Simulation summary

Crystal  Symmetry  lab value  Theory  Result
orthorhombic zinc iron oxide  Imma, #74  ZnFe2O4 (Fd-3m): density = 5.34 g/cm³  r2SCAN+U  density 5.38 g/cm³; energy above competing phases 23 meV/atom
Cd2SeS  P-4m2  -  r2SCAN+rVV10  density 5.23 g/cm³; energy above competing phases 7 meV/atom; cohesive energy 2.86 eV/atom
Sr2ScGaO5  Ima2  -  r2SCAN  density 4.81 g/cm³; energy above competing phases -30 meV/atom; cohesive energy 5.80 eV/atom
hexagonal Zr2Hf  P6/mmm, #191  -  r2SCAN  density 8.82 g/cm³; energy above competing phases -18 meV/atom; cohesive energy 5.94 eV/atom; states at Fermi level 0.67 per eV per atom
antifluorite dilithium oxide  -  density = 2013 kg/m³, or 2.013 g/cm³ (298 K), cohesive energy = 4.01 eV per atom (heats of formation)  r2SCAN  density 2.08 g/cm³; energy above competing phases -734 meV/atom; cohesive energy 3.98 eV/atom
orthorhombic Al5Au3Y2  Ibam, #72  -  r2SCAN  density 7.75 g/cm³; energy above competing phases 7 meV/atom; cohesive energy 4.38 eV/atom; states at Fermi level 0.36 per eV per atom
orthorhombic NbTl2LiS4  Fddd, #70  -  r2SCAN+rVV10  density 4.99 g/cm³; energy above competing phases 47 meV/atom; cohesive energy 4.10 eV/atom
tetragonal ScNiCa2PO3  P4/nmm, #129  -  r2SCAN  density 3.84 g/cm³; energy above competing phases 101 meV/atom; cohesive energy 5.70 eV/atom; states at Fermi level 0.17 per eV per atom
orthorhombic CuC6O2NH4  Fdd2, #43  -  r2SCAN+rVV10  density 2.13 g/cm³; energy above competing phases 247 meV/atom; cohesive energy 5.26 eV/atom
La2EuO3  P-3m1  -  r2SCAN+rVV10  density 8.01 g/cm³; energy above competing phases 5 meV/atom; cohesive energy 6.36 eV/atom; states at Fermi level 0.36 per eV per atom
orthorhombic copper silver sulfide  Pnma, #62  AgCuS (stromeyerite, Cmcm): density = 6.26 g/cm³  r2SCAN  density 6.33 g/cm³; energy above competing phases 16 meV/atom; cohesive energy 3.41 eV/atom
Mg4Hg11NiS16  Fmm2  -  r2SCAN+rVV10  density 6.18 g/cm³; energy above competing phases 69 meV/atom; cohesive energy 2.73 eV/atom
tetragonal Sn2GaLa5  I4/mcm, #140  -  r2SCAN  density 6.38 g/cm³; energy above competing phases 5 meV/atom; cohesive energy 4.37 eV/atom; states at Fermi level 0.79 per eV per atom
rhombohedral HfY4N5  R-3m, #166  -  r2SCAN  density 7.22 g/cm³; energy above competing phases 18 meV/atom; cohesive energy 6.65 eV/atom; states at Fermi level 0.14 per eV per atom
rhombohedral Zr3C  R-3m, #166  -  r2SCAN  density 6.28 g/cm³; energy above competing phases 82 meV/atom; cohesive energy 6.64 eV/atom; states at Fermi level 0.86 per eV per atom
RbLiSe  P4/nmm  -  r2SCAN+rVV10  density 3.65 g/cm³; energy above competing phases -52 meV/atom; cohesive energy 3.11 eV/atom